Simulation summary

Task: estimate the r2SCAN-L result for hcp Al (+3.6% shear deformation between [1-100] and [0001]).
Answer: density of states within about 0.2 eV of the Fermi level 0.410 states/eV per atom, mean Fermi velocity 14.08 10⁵ m/s and shear stress 0.878 GPa

Q: What does PBEsol give for Al3Mo4 [I4/mmm]?
A: The density of states within about 0.2 eV of the Fermi level is 0.639 states/eV per atom, the shear modulus (Hill average) is 96.84 GPa, the Young's modulus (Hill average) is 248.4 GPa, the elastic constant C11 is 304.9 GPa, the elastic constant C12 is 124.3 GPa and the elastic constant C13 is 147.5 GPa.

Task: estimate the WC result for ScLaSe2 [R3m].
Answer: density of states within about 0.2 eV of the Fermi level 0.449 states/eV per atom and mean Fermi velocity 3.048 10⁵ m/s

Q: What does HSE06 give for β-ZrSi [Cmcm] (+3% biaxial strain in the (010) plane, other dimensions held)?
A: The density of states within about 0.2 eV of the Fermi level is 0.240 states/eV per atom, the energy relative to the unstrained cell is 34.70 meV/atom and the mean in-plane stress, positive in tension is 9.842 GPa.

Q: What does HISS give for ZnAgPd2 [Fm-3m] (at 8 GPa)?
A: The density of states within about 0.2 eV of the Fermi level is 0.116 states/eV per atom.

Task: estimate the HSE06 result for Sc2Ni2GeSi [P-6m2] (on the lattice of Nd2Ni2GeSi).
Answer: density of states within about 0.2 eV of the Fermi level 0.775 states/eV per atom

Q: What does LDA give for Cu2AgI4 [I-4]?
A: The density of states within about 0.2 eV of the Fermi level is 0.771 states/eV per atom.

Q: What does rVV10 give for 3R-NbS2 [R3m] (+1% biaxial strain in the (0001) plane, other dimensions held)?
A: The density of states within about 0.2 eV of the Fermi level is 1.038 states/eV per atom, the mean Fermi velocity is 1.975 10⁵ m/s, the energy relative to the unstrained cell is 2.973 meV/atom and the mean in-plane stress, positive in tension is 2.212 GPa.

Task: estimate the BEEF-vdW result for Ta3TiCN3 [P4mm].
Answer: density of states within about 0.2 eV of the Fermi level 0.408 states/eV per atom

Q: What does r2SCAN give for InY3N [Pm-3m] (same cell size and shape as Sc3InN)?
A: The density of states within about 0.2 eV of the Fermi level is 0.285 states/eV per atom.

Task: estimate the HISS result for A15 SnMo3 (ε_biax = +0.8% in the (110) plane).
Answer: density of states within about 0.2 eV of the Fermi level 0.467 states/eV per atom, energy relative to the unstrained cell 2.873 meV/atom and mean in-plane stress, positive in tension 3.533 GPa

Task: estimate the BEEF-vdW result for Ni2Ta [P6/mmm].
Answer: density of states within about 0.2 eV of the Fermi level 1.245 states/eV per atom and mean Fermi velocity 3.460 10⁵ m/s

Q: What does r2SCAN give for WTaGeSi3 [Amm2]?
A: The density of states within about 0.2 eV of the Fermi level is 0.229 states/eV per atom, the Drude plasma energy (mean over directions) is 4.418 eV and the resistivity times mean free path, ρλ (mean over directions) is 17.68 10⁻¹⁶ Ω m².

Q: What does TM give for Cu2LaMgGe2 [P-3m1] (same cell size and shape as MgLaPd2Ge2)?
A: The density of states within about 0.2 eV of the Fermi level is 0.401 states/eV per atom.

Q: What does PBEsol give for NbO [Pm-3m] (+0.5% strain applied along the [111] axis)?
A: The density of states within about 0.2 eV of the Fermi level is 0.375 states/eV per atom, the Drude plasma energy (mean over directions) is 5.535 eV, the Drude plasma energy (in the basal plane) is 5.537 eV, the Drude plasma energy (along c) is 5.532 eV, the resistivity times mean free path, ρλ (mean over directions) is 10.17 10⁻¹⁶ Ω m² and the resistivity times mean free path, ρλ (in the basal plane) is 10.16 10⁻¹⁶ Ω m².

Q: What does PBEsol+SOC give for Fe2MnGd2 [Immm]?
A: The density of states within about 0.2 eV of the Fermi level is 1.137 states/eV per atom, the largest spin moment on one atom is 6.864 μB and the largest orbital moment on one atom, in size is 0.022 μB.

Task: estimate the r2SCAN+rVV10 result for ReBaN3 [Cmcm] (same cell size and shape as BaMnN3).
Answer: density of states within about 0.2 eV of the Fermi level 0.271 states/eV per atom

Q: What does r2SCAN give for Au6Nb2Ta [R-3m] (at 4 GPa)?
A: The density of states within about 0.2 eV of the Fermi level is 0.268 states/eV per atom.

Task: estimate the r2SCAN result for Pb2AlYMg [P3m1].
Answer: density of states within about 0.2 eV of the Fermi level 0.160 states/eV per atom

Task: estimate the LDA result for Cu3Si [P6_3/mmc].
Answer: density of states within about 0.2 eV of the Fermi level 0.259 states/eV per atom

Task: estimate the HSE06 result for PtNb7 [I4/mmm].
Answer: density of states within about 0.2 eV of the Fermi level 0.561 states/eV per atom, shear modulus (Hill average) 73.59 GPa, Young's modulus (Hill average) 197.0 GPa, elastic constant C11 289.4 GPa, elastic constant C12 178.3 GPa and elastic constant C13 142.7 GPa

Task: estimate the LDA result for Cu6PdPt [P4/mmm].
Answer: density of states within about 0.2 eV of the Fermi level 0.394 states/eV per atom

Task: estimate the HSE06 result for SnAgLi2 [F-43m].
Answer: density of states within about 0.2 eV of the Fermi level 0.235 states/eV per atom and mean Fermi velocity 11.61 10⁵ m/s

Q: What does r2SCAN+SOC give for GaZnHfMg [Pmmm] (ε_biax = +0.75% in the (010) plane)?
A: The density of states within about 0.2 eV of the Fermi level is 0.311 states/eV per atom, the mean Fermi velocity is 6.557 10⁵ m/s, the energy relative to the unstrained cell is 1.101 meV/atom and the mean in-plane stress, positive in tension is 1.358 GPa.

Q: What does r2SCAN-L give for TiZrHf2N4 [Cmmm] (remark: doubtful: the k-mesh, or the interpolation on it, may be too coarse)?
A: The density of states within about 0.2 eV of the Fermi level is 0.401 states/eV per atom.

Q: What does optB88-vdW give for RuB [Immm]?
A: The density of states within about 0.2 eV of the Fermi level is 0.312 states/eV per atom and the mean Fermi velocity is 6.144 10⁵ m/s.

Task: estimate the LDA result for CuHfSi2 [P4/nmm] (ε_biax = +1.2% in the (001) plane).
Answer: density of states within about 0.2 eV of the Fermi level 0.412 states/eV per atom

Q: What does optB88-vdW give for CrC [Fm-3m]?
A: The density of states within about 0.2 eV of the Fermi level is 0.956 states/eV per atom, the mean Fermi velocity is 2.505 10⁵ m/s, the spin polarisation near the Fermi level is 54.97 % and the largest spin moment on one atom is 1.557 μB.

Task: estimate the r2SCAN result for Au2Pt2Mo [P-3m1] (+2% strain applied along the [1-100] axis).
Answer: density of states within about 0.2 eV of the Fermi level 0.795 states/eV per atom, energy relative to the unstrained cell 2.031 meV/atom and uniaxial stress, positive in tension 1.981 GPa

Q: What does PBEsol give for FeCe3N [Pm-3m] (remark: not the ground state)?
A: The density of states within about 0.2 eV of the Fermi level is 2.560 states/eV per atom, the spin polarisation near the Fermi level is -21.94 %, the shear modulus (Hill average) is 26.66 GPa, the Young's modulus (Hill average) is 72.06 GPa, the elastic constant C11 is 161.3 GPa and the elastic constant C12 is 40.74 GPa.

Q: What does PBEsol give for Sn2Ca2GeP [P4mm]?
A: The density of states within about 0.2 eV of the Fermi level is 0.409 states/eV per atom, the shear modulus (Hill average) is 23.64 GPa, the Young's modulus (Hill average) is 59.95 GPa, the elastic constant C11 is 71.89 GPa, the elastic constant C12 is 44.55 GPa and the elastic constant C13 is 15.90 GPa.

Q: What does r2SCAN give for RhIr2Ru3Mo2 [Amm2]?
A: The density of states within about 0.2 eV of the Fermi level is 0.495 states/eV per atom.